ferromagnetic Ni(100) with one Ni atom at a depth of 5.2 Å replaced by Ag was studied in r²SCAN+rVV10 on rescaled rev-vdW-DF2 geometries (remark: the same calculation in rev-vdW-DF2 missed its lab check on pure metals), where its Ag-for-Ni substitutional energy E_subst (reference states: pure solid Ag, pure ferromagnetic solid Ni) equals 1.28 eV.
Within r²SCAN+rVV10 on rescaled rev-vdW-DF2 geometries, Sc substituting for one Zr atom at a depth of 4.3 Å in Si-terminated ZrSi2(021) (lattice constants c < a < b) (remark: the same calculation in rev-vdW-DF2 missed its lab check on pure metals) is found to have a Sc-for-Zr substitution energy vs. solid scandium and zirconium of 0.46 eV and a segregation energy relative to the equivalent site 4.6 Å below the surface (negative if this site is favored) of 0.05 eV.
the Si/Ti-terminated (0001) face of Ti5Si3 with one molybdenum atom substituted at a top-layer silicon site was studied in r²SCAN+rVV10 on rescaled rev-vdW-DF2 geometries (remark: the same calculation in rev-vdW-DF2 missed its lab check on pure metals; the slab may have a lower magnetic state), where its Mo-for-Si substitution energy vs. solid molybdenum and silicon equals 2.70 eV and its segregation energy relative to the equivalent site 5.1 Å below the surface (negative if this site is favored) equals -0.43 eV.
Within BEEF-vdW on rescaled rev-vdW-DF2 geometries, Ta in place of one Al atom 4.2 Å below the Al/Ru-terminated RuAl(110) surface (remark: the same calculation in rev-vdW-DF2 missed its lab check on pure metals) is found to have a Ta-for-Al substitution energy vs. solid tantalum and aluminum of -0.40 eV.
the Ir_Cu defect 1.2 Å below the Cu(110) surface was studied in RPBE on rescaled rev-vdW-DF2 geometries (remark: the same calculation in rev-vdW-DF2 missed its lab check on pure metals), where its Ir-for-Cu substitution energy vs. solid iridium and copper equals 0.27 eV and its segregation energy relative to the equivalent site 3.7 Å below the surface (negative if this site is favored) equals 0.08 eV.
Within r²SCAN+rVV10 on rescaled rev-vdW-DF2 geometries, one Pd dopant at a first-layer Mo lattice site of the Mo(100) slab (remark: the same calculation in rev-vdW-DF2 missed its lab check on pure metals) is found to have a Pd-for-Mo substitution energy vs. solid palladium and molybdenum of -1.16 eV and a segregation energy relative to the equivalent site 4.6 Å below the surface (negative if this site is favored) of -2.06 eV.
Zr_Ta in a-Ir45Ta55 (mean across local environments, one per site) was studied in r²SCAN (remark: not checked against measurements; a learned potential made the glass; only 2 sites gave a value), where its substitution energy relative to bulk Zr and bulk Ta equals 0.42 eV.
Ir in place of one Si atom 2.7 Å below the Si-terminated hexagonal MoSi2(10-11) surface was studied in rev-vdW-DF2 (remark: this method missed its lab check on pure metals), where its Ir-for-Si substitution energy vs. solid iridium and silicon equals 1.18 eV and its segregation energy relative to the equivalent site 4.5 Å below the surface (negative if this site is favored) equals -0.58 eV.
Within BEEF-vdW on rescaled rev-vdW-DF2 geometries, H-for-Si substitution at one site 0.3 Å below the Si-terminated C49-TiSi2(021) surface (axes a < c < b, H sits at the side of the vacancy, whose formation is included) (remark: the same calculation in rev-vdW-DF2 missed its lab check on pure metals; the real surface would probably be partly covered by its own adatoms) is found to have a substitution energy of H for Si, H from gaseous ½ H2, Si returned to solid Si of 0.50 eV and a segregation energy relative to the equivalent site 5.1 Å below the surface (negative if this site is favored) of -1.54 eV.
Within RPBE on rescaled rev-vdW-DF2 geometries, Si/Ti-terminated TiSi(210) with one Si atom 3.4 Å below the surface replaced by S (axes labelled so that b < c < a) (remark: the same calculation in rev-vdW-DF2 missed its lab check on pure metals) is found to have a ΔE for host + H2S(g) → host with S replacing one Si + H2(g) + Si(s) of 0.65 eV and a segregation energy relative to the equivalent site 5.0 Å below the surface (negative if this site is favored) of -0.08 eV.
Within BEEF-vdW on rescaled rev-vdW-DF2 geometries, the Al/Co-terminated (110) face of CoAl with one scandium atom substituted at a top-layer aluminum site (remark: the same calculation in rev-vdW-DF2 missed its lab check on pure metals) is found to have a Sc-for-Al substitution energy vs. solid scandium and aluminum of -0.13 eV and a segregation energy relative to the equivalent site 4.1 Å below the surface (negative if this site is favored) of -0.81 eV.
Zn_Zr in a-Cu50Zr50 (mean across local environments, one per site) was studied in PBEsol on r²SCAN geometries (remark: not checked against measurements; a learned potential made the glass; only 1 site gave a value), where its substitution energy relative to bulk Zn and bulk Zr equals 0.09 eV.
the Co/Si-terminated (110) face of CoSi2 with one sulfur atom substituted at a top-layer cobalt site (S moves off-site on relaxation) was studied in BEEF-vdW on rescaled rev-vdW-DF2 geometries (remark: the same calculation in rev-vdW-DF2 missed its lab check on pure metals), where its substitution energy E_sub with μ_S = E(H2S) − E(H2) in the gas phase and μ_Co from FM bulk Co equals -0.11 eV and its segregation energy relative to the equivalent site 3.8 Å below the surface (negative if this site is favored) equals -2.30 eV.
Within rev-vdW-DF2, In in place of one N atom 2.4 Å below the N-terminated ε-TaN(10-11) surface (remark: this method missed its lab check on pure metals; metastable, as a structure with a displaced host atom lies over 1 eV lower) is found to have an energy of substituting In for N, with In supplied by gaseous InH3 minus 3/2 H2 and N released as gaseous NH3 minus 3/2 H2 of 7.63 eV.
Ir occupying a single Si vacancy 3.5 Å below the δ-Ni2Si(100) surface with Ni termination (c > a > b cell setting) was studied in BEEF-vdW on rescaled rev-vdW-DF2 geometries (remark: the same calculation in rev-vdW-DF2 missed its lab check on pure metals; the clean slab may be magnetic), where its Ir-for-Si substitution energy vs. solid iridium and silicon equals 2.70 eV.
B on Ta's site in amorphous Ru37Ta37N26 (mean over sites) was studied in RPBE on r²SCAN geometries (remark: not checked against measurements; a learned potential made the glass; only 2 sites gave a value), where its substitution energy relative to bulk B and bulk Ta equals 1.86 eV.
Within BEEF-vdW on rescaled rev-vdW-DF2 geometries, Pd substituting for one Ti atom at a depth of 1.3 Å in Al-terminated Al3Ti(110) (remark: the same calculation in rev-vdW-DF2 missed its lab check on pure metals) is found to have a Pd-for-Ti substitution energy vs. solid palladium and titanium of 0.14 eV and a segregation energy relative to the equivalent site 4.0 Å below the surface (negative if this site is favored) of 0.19 eV.
Within RPBE on r²SCAN geometries, In_Ni in a-Ni50Ta50 (mean across local environments, one per site) (remark: not checked against measurements; a learned potential made the glass; only 2 sites gave a value) is found to have a substitution energy relative to bulk In and bulk Ni of 1.61 eV.